Computed values

| Formula | Case | Method | Remark | Mean interatomic distance of the O-Ru bonds to the surface [Å] | Mean Bader (QTAIM) charge of a molecule's largest adsorbed fragment [e] | Change in the cell's dipole moment from the uninhibited surface (positive if its positive end points outward) [e Å] |
|---|---|---|---|---|---|---|
| clean Ru(0001) | full inhibitor layer of butylphosphonic acid (bound by BuPO3H2 → PC4H10O3* + ½ H2), 1.57 nm² supercell, coverage of 5.7 molecules/nm² | r2SCAN+rVV10 | some protons have moved | 2.16 | -0.60 | 1.96 |